[r²SCAN] triclinic V2NiS4 (P-1), Cd incorporated on the vanadium sublattice (Cd_{V}), substituted fraction x = 1/10: near-Fermi-level density of states (DOS, window half-width ≈ 0.4 eV) = 0.660 states/eV per atom
[GGA-PBEsol] hexagonal GaTi4C2S (P-6m2), Ge incorporated on the Ga sublattice (Ge_{Ga}), substituted fraction x = 1/4: near-Fermi-level density of states (DOS, window half-width ≈ 0.4 eV) = 0.315 states/eV per atom
[TASK] BeGeAs2 (I-42d), (110) surface, 3.8 Å film: computed direct gap Eg,dir = 1.881 eV
[vdW-DF] rocksalt SrS(110) slab (Fm-3m), 10.6 Å thin film: computed direct gap Eg,dir = 1.929 eV; vs measured: bulk SrS (NaCl structure, Fm-3m): smallest direct gap = 4.83 eV (2 K, at X)
[GGA-PBEsol] triclinic Ag7Pd3 (P-1), Pt incorporated on the Ag sublattice (Pt_{Ag}) (site 3 of 4), substituted fraction x = 1/21: near-Fermi-level density of states (DOS, window half-width ≈ 0.4 eV) = 0.342 states/eV per atom
[GGA-PBEsol] tetragonal Zn5Ag2Ni (I4/mmm): C33 = 125.5 GPa, C44 = 69.03 GPa, isotropic Poisson ratio (VRH) = 0.390, longitudinal wave speed cL in a polycrystal = 4.244 km s⁻¹, transverse sound velocity vt of the polycrystalline aggregate = 1.800 km s⁻¹, Debye temperature from elastic constants = 252.4 K
[r²SCAN] monoclinic Bi2O2Se(001) slab (C2/c), 8.6 Å thin film: surface energy = 0.4 J m-2
[PET-OMAD-S (machine-learned potential)] Nb2W4Mo3 (P-3m1): heat of formation = 0.0 eV atom⁻¹